Al(CH<sub>3</sub>)Cl(ads) → Al(CH<sub>3</sub>)(ads) + Cl(ads) on Al-terminated NiAl(100) / harmonic transition-state theory on optB88-vdW//rev-vdW-DF2 (remark: the same calculation in rev-vdW-DF2 missed its lab check on barriers) / 200 °C forward rate constant, log10(k/s⁻¹): 12.1 / 300 °C forward rate constant, log10(k/s⁻¹): 12.3 / 400 °C forward rate constant, log10(k/s⁻¹): 12.4 / base-10 logarithm of the per-site reverse rate constant in s⁻¹ at 300 °C and unit coverages: 7.2
the reaction (CH3)2NNH2* → N(CH3)2* + NH2* on Rh(111) precovered with 1.9 (Cp) per nm², 1.57 nm² cell / harmonic transition-state theory on rev-vdW-DF2 (remark: this method missed its lab check on clean surfaces' barriers; may be too fast, as any rise to the separated fragments isn't counted) / 200 °C forward rate constant, log10(k/s⁻¹): 10.1 / 300 °C forward rate constant, log10(k/s⁻¹): 10.5 / 400 °C forward rate constant, log10(k/s⁻¹): 10.9
elementary step O<sub>3</sub>* → O<sub>2</sub>* + O* on PF<sub>3</sub>-covered Ir(111) with 2.9 preadsorbed PF<sub>3</sub> per nm², 1.03 nm² of surface per periodic cell / harmonic transition-state theory on rev-vdW-DF2 (remark: this method missed its lab check on clean surfaces' barriers; a stray imaginary mode, so a lower structure may lie near; an adsorbed state may be short-lived; it may split as it lands; no saddle, as the path falls straight to the products) / 200 °C forward rate constant, log10(k/s⁻¹): 12.4 / 300 °C forward rate constant, log10(k/s⁻¹): 12.3 / 400 °C forward rate constant, log10(k/s⁻¹): 12.3
CH<sub>3</sub>CH<sub>2</sub>I(ads) → CH<sub>3</sub>CHI(ads) + H(ads) on Mo(110) at a Br precoverage of 5.3 nm⁻², 1.12 nm² of surface per periodic cell / harmonic transition-state theory on r2SCAN+rVV10//rev-vdW-DF2 (remark: the same calculation in rev-vdW-DF2 missed its lab check on clean surfaces' barriers; the layer rearranges into a higher form than its reference, and a lower one may exist; the path may rise further; only an estimate, as no saddle converged; further bonds break past the saddle) / 200 °C forward rate constant, log10(k/s⁻¹): -9.4 / 300 °C forward rate constant, log10(k/s⁻¹): -5.4 / 400 °C forward rate constant, log10(k/s⁻¹): -2.6
conversion of adsorbed Ru(acac)2(CO)<sub>2</sub> into adsorbed Ru(CH<sub>3</sub>C(O)CHC(CH<sub>2</sub>)O)(acac)(CO)<sub>2</sub> plus adsorbed H on Ru(10-15) covered beforehand with 10.6 B per nm², 1.69 nm² cell, acac: acetylacetonate / harmonic transition-state theory on RPBE//rev-vdW-DF2 (remark: the surface itself rearranges; the search may have missed a lower arrangement of the layer; may be too fast, as any rise to the separated fragments isn't counted) / 200 °C forward rate constant, log10(k/s⁻¹): 7.1 / 300 °C forward rate constant, log10(k/s⁻¹): 8.1 / 400 °C forward rate constant, log10(k/s⁻¹): 8.8
reaction Mo((CH3)3CN)2(N(CH3)2)2* → Mo((CH3)3CN)2(N(CH3)2)* + N(CH3)2* on Si-terminated tetragonal MoSi2(112) precovered with 2.4 N(CH3)2 per nm², 1.65 nm² of surface per periodic cell / harmonic transition-state theory on rev-vdW-DF2 (remark: this method missed its lab check on clean surfaces' barriers; the surface itself rearranges; the layer rearranges into a higher form than its reference, and a lower one may exist; may be too fast, as any rise to the separated fragments isn't counted) / 200 °C forward rate constant, log10(k/s⁻¹): 2.4 / 300 °C forward rate constant, log10(k/s⁻¹): 4.1 / 400 °C forward rate constant, log10(k/s⁻¹): 5.3 / log10 of the reactive sticking coefficient at 300 °C, neglecting site blocking by the layer: -1.6
the reaction Al(iPr-amd)(C2H5)2* → Al(C2H5)2* + iPr-amd* on Al-terminated Ni2Al3(10-11), iPr-amd: N,N'-diisopropylacetamidinate / harmonic transition-state theory on rev-vdW-DF2 (remark: this method missed its lab check on barriers; no saddle was found on the path) / 200 °C forward rate constant, log10(k/s⁻¹): 7.3 / 300 °C forward rate constant, log10(k/s⁻¹): 8.7 / 400 °C forward rate constant, log10(k/s⁻¹): 9.7 / base-10 logarithm of the per-site reverse rate constant in s⁻¹ at 300 °C and unit coverages: 2.2 / common logarithm of the reaction probability per molecule striking the surface from the gas at 300 °C: 0.0
the reaction CH2CCHCHCHCHCC* → CCHCHCHCHCC* + CH2* on Al/Cu-terminated θ-CuAl2(101) / harmonic transition-state theory on optB88-vdW//rev-vdW-DF2 (remark: the same calculation in rev-vdW-DF2 missed its lab check on barriers; a much lower path may exist) / 200 °C forward rate constant, log10(k/s⁻¹): -2.9 / 300 °C forward rate constant, log10(k/s⁻¹): 0.2 / 400 °C forward rate constant, log10(k/s⁻¹): 2.3 / base-10 logarithm of the per-site reverse rate constant in s⁻¹ at 300 °C and unit coverages: 3.6